{"formula": "InGaZnO4 (amorphous, quench rate = 3 K/ps)", "case": "O atom (bonded to 2 In, 1 Ga and 1 Zn; 2.81 Å from the defect) at interstitial H (charge -1; as H on metal; nearest metals Zn at 1.6 Å, Zn at 1.9 Å, In at 2.5 Å, Zn at 2.7 Å and In at 2.8 Å)", "xc": "LAK on r²SCAN geometries", "remark": "such values missed their lab check; a learned potential made the glass; usually not the lowest form at this charge; includes a lasting rearrangement of the glass; the sign means little, as η is near 1", "¹⁷O quadrupolar coupling constant C_Q [MHz]": 1.64}